{"compound": "HfZr3S2Se6", "space_group": "Pm", "system": "neutral point defect Vac_Se (site 2 of 6), 24 atoms/cell", "method": "PBE+D3(BJ)", "mean outward shift of the defect site's first shell of neighbours [Å]": 0.041, "largest shift of a host atom [Å]": 0.077}
{"compound": "NaLiTaNbO6", "space_group": "R3", "system": "neutral point defect Vac_Ta, 40 atoms/cell", "method": "PBEsol", "mean outward shift of the defect site's first shell of neighbours [Å]": 0.374, "largest shift of a host atom [Å]": 0.486}
{"compound": "TiTaSi4", "space_group": "F222", "system": "neutral point defect Vac_Si (next to 9 Si, 2 Ta and 3 Ti), 36 atoms/cell", "method": "PBE", "mean outward shift of the defect site's first shell of neighbours [Å]": -0.043, "largest shift of a host atom [Å]": 0.138}
{"compound": "Hf2Ta3C5", "space_group": "Immm", "system": "neutral point defect Ta_Hf, 30 atoms/cell", "method": "PBEsol", "mean outward shift of the defect site's first shell of neighbours [Å]": -0.032, "largest shift of a host atom [Å]": 0.036}
{"compound": "Ga6P5As", "space_group": "P3m1", "system": "neutral point defect Vac_P (site 2 of 5), 36 atoms/cell", "method": "PBE", "mean outward shift of the defect site's first shell of neighbours [Å]": -0.189, "largest shift of a host atom [Å]": 0.248}
{"compound": "Sc4InAlN6", "space_group": "Cm", "system": "neutral point defect Vac_Sc (site 3 of 4), 36 atoms/cell", "method": "PBEsol", "mean outward shift of the defect site's first shell of neighbours [Å]": 0.154, "largest shift of a host atom [Å]": 0.210}
{"compound": "Nb2MoSi6", "space_group": "C222", "system": "neutral point defect Vac_Mo, 36 atoms/cell", "method": "r2SCAN", "mean outward shift of the defect site's first shell of neighbours [Å]": -0.066, "largest shift of a host atom [Å]": 0.133}
{"compound": "MgCuAl4O8", "space_group": "F-43m", "system": "neutral O vacancy (next to 3 Al and 1 Mg), 28-atom cell", "method": "PBEsol", "mean outward shift of the defect site's first shell of neighbours [Å]": 0.184, "largest shift of a host atom [Å]": 0.197}
{"compound": "Mg2Zn4Se3Te3", "space_group": "P3m1", "system": "neutral Mg vacancy (next to 3 Se and 1 Te), 36-atom cell", "method": "PBEsol", "mean outward shift of the defect site's first shell of neighbours [Å]": -0.195, "largest shift of a host atom [Å]": 0.272}
{"compound": "InGa2SbAs2", "space_group": "P3m1", "system": "neutral point defect Vac_Sb, 24 atoms/cell", "method": "LDA", "mean outward shift of the defect site's first shell of neighbours [Å]": -0.191, "largest shift of a host atom [Å]": 0.363}
{"compound": "HfZrMo4", "space_group": "F-43m", "system": "neutral point defect Vac_Zr, 24 atoms/cell", "method": "PBEsol", "mean outward shift of the defect site's first shell of neighbours [Å]": -0.013, "largest shift of a host atom [Å]": 0.013}
{"compound": "NiS", "space_group": "P4_2/mmc", "system": "neutral point defect Vac_Ni, 32 atoms/cell", "method": "PBEsol", "mean outward shift of the defect site's first shell of neighbours [Å]": 0.020, "largest shift of a host atom [Å]": 0.162}